H-type La₂Si₂O₇, +0.75% uniaxial strain along [010]; r2SCAN meta-GGA; longest Si bond length in the first coordination shell 1.670 angstrom; strain averaged over the two transverse directions -0.109 %
ScInSi2O7 (space group Imma), -1% biaxial strain in the (001) plane; r2SCAN meta-GGA; longest Si bond length in the first coordination shell 1.792 angstrom; strain perpendicular to the (001) plane 0.604 %
Ca₂Co₂SiN (space group Immm, orthorhombic), -1% biaxial strain in the (010) plane; r2SCAN meta-GGA; longest Si bond length in the first coordination shell 2.244 angstrom; strain perpendicular to the (010) plane 0.462 %
BaAg2SiSe2Te2 (space group Fmm2), +2% uniaxial strain along [001]; HSE06 hybrid DFT; longest Si bond length in the first coordination shell 2.512 angstrom; strain averaged over the two transverse directions -0.557 %
C₂H₁₂F₆N₂Si (space group C2/c, monoclinic); r²SCAN+D3(BJ); longest Si bond length in the first coordination shell 1.710 angstrom
TiNi₂Si₆ (space group Immm, orthorhombic); r2SCAN meta-GGA; longest Si bond length in the first coordination shell 2.852 angstrom
orthorhombic SiS₂, -4.5% biaxial strain in the (010) plane; HSE06+D3; longest Si bond length in the first coordination shell 2.110 angstrom; strain perpendicular to the (010) plane 3.220 %
Ni₅Si (space group Cmmm, orthorhombic), -0.8% biaxial strain in the (001) plane; DFT (PBEsol); longest Si bond length in the first coordination shell 2.471 angstrom; strain perpendicular to the (001) plane 1.036 %